Computed values

Task: estimate the r2SCAN meta-GGA result for a Li_{Ti} center in titanium trisulfide (P21/m) (sublattice concentration 1/8).
Answer: calculated largest energy gap near the Fermi level 0.253 eV and calculated occupied-unoccupied gap 0.000 eV
Experimentally, undoped TiS3 (P21/m) has a band gap of 1.3 eV.